- amorphous In-Zn oxide (In:Zn = 1:3), O atom (bonded to 2 In and 2 Zn; 3.19 Å from the defect) at an O vacancy with one H 3.5 Å away (charge -1; as H on metal; the missing O was bonded to 1 In and 3 Zn; the metals nearest to the vacant site are Zn at 1.5 Å, Zn at 2.0 Å, Zn at 2.1 Å, In at 2.1 Å and In at 3.5 Å): HSE06 on r2SCAN geometries (remark: such values missed their lab check; a learned potential made the glass; it may ionize in a larger cell; metals trap two of the electrons, and in HSE06 such forms are almost never as stable as charge +1) ¹⁷O C_Q 3.04 MHz
- (10-10) slab in vacuum with 6 cation layers cleaved from bulk wurtzite ZnO (space group P6_3mc), 2×1 cell, bare, doped with 1 In for Zn and 1 N for O per 34 Å² cell, dopants in the second cation layer: one-shot HSE06 on r2SCAN+rVV10 orbitals and geometries (remark: the same calculation in r2SCAN+rVV10 missed its lab check) E(In at site) − E(In at mid-film), negative if favorable -0.123 eV per In
- α-Al2O3 (R-3c, rhombohedral), Hf_Al–Mg_Al pair, charge 0: DFT-r2SCAN net atomic charge from Bader analysis for one O atom 1.4 Å from the center of the defect -1.55 e, net atomic charge from Bader analysis for one O atom 1.5 Å from the center of the defect -1.51 e, net atomic charge from Bader analysis for one O atom 2.3 Å from the center of the defect -1.66 e, net atomic charge from Bader analysis for one O atom 2.4 Å from the center of the defect -1.59 e, net atomic charge from Bader analysis for one O atom 2.5 Å from the center of the defect -1.65 e, net atomic charge from Bader analysis for one O atom 2.6 Å from the center of the defect -1.54 e
- the reaction SiCl4* → SiCl3* + Cl* on Si-terminated C54-TiSi2(111) precovered with 1.7 C6H6 per nm², 1.82 nm² cell: RPBE//rev-vdW-DF2 E_TS − E(gas-phase reactant) 1.03 eV
- amorphous Ga-Zn oxide (Ga:Zn = 5:1), Ga atom (bonded to 4 O at 1.82 to 1.96 Å), defect-free, quenched sample 4: LAK on r2SCAN geometries (remark: such values missed their lab check; a learned potential made the glass) ⁷¹Ga quadrupolar coupling constant C_Q 25.8 MHz
- Ir1 O2 (P4_2/mnm, tetragonal), I_i, most stable site, I next to 3 O and 1 Ir, host Ir displaced off the lattice sites, I taken from I2 gas: RPBE on rescaled r2SCAN geometries (remark: not checked against measurements; the small cell strains the interstitial, raising its energy) dissolution energy neglecting zero-point vibrations 8.49 eV, solution energy E_sol with r²SCAN ZPE 8.53 eV
- dissociation step CH3C(CH2)N(a) → CH3CN(a) + CH2(a) on the Si-terminated CoSi2(111) slab with extra Si preadsorbed at an areal density of 16.1 nm⁻², 1.12 nm² cell: rev-vdW-DF2 breaking C–C bond length in the transition state 2.50 Å, magnitude of the TS imaginary frequency with the slab atoms held fixed 231 cm⁻¹, Bader charge on the adsorbate in the transition state (net) -2.08 e, ZPE correction to E_a,fwd -0.12 eV
- wurtzite ZnO alloyed with Cd at 8.33% of the cation sites, (0001) film at +1% biaxial strain, one quasi-random Zn44Cd4O48 cell: DFT-r2SCAN (remark: not checked against measurements) electromechanical coupling coefficient k_t² 11.0 %
- SiO adsorbed on O-precovered (11.8 nm⁻²) Si-terminated Mo3Si(110), 1.35 nm² cell: optB88-vdW//rev-vdW-DF2 (remark: the same calculation in rev-vdW-DF2 missed its lab check on clean surfaces; the surface itself rearranges; the layer rearranges into a higher form than its reference, and a lower one may exist; the layer has a lower arrangement that the search missed) binding energy to the surface (negative if bound) -2.18 eV, change in adsorbate binding energy from the clean surface (positive = weakened, negative = strengthened) 0.34 eV
- interstitial H in amorphous In2O3 (in cells of 150 atoms), 150-atom sample no. 3, Fermi level at the conduction band minimum, against ½H2: DFT-HSE06 (remark: a learned potential made the glass; not checked against measurements; the trap may ionise in a larger cell) minimum E_form over sites (q = -1, hydroxyl next to 2 trapped electrons) 1.37 eV
- O vacancy near the interface of monoclinic HfO2 with its (001) face on amorphous SiO2, 1.5 Å into the monoclinic HfO2 from interface 1, at a site bonded to 3 Hf: TASK (remark: one site in one model; a lower state of another sort isn't counted; the same calculation in HSE06 missed its lab check) CTL (+2/+1) relative to the m-HfO2 VBM 3.09 eV
- bare cubic TaN(100), recoil ejection of Ta from the surface, kick along the outward normal to the Ta atom, which has 5 Ta-N bonds to the surface and lies 0.35 Å below the highest atom, 0.77 nm² cell at 0 K, one trajectory after a recoil of 9.477 eV: r2SCAN molecular dynamics instantaneous E_k of Ta in the surface-normal direction at 204.48 fs 0.67 eV, instantaneous E_k of Ta in the surface-normal direction at 269.04 fs 0.46 eV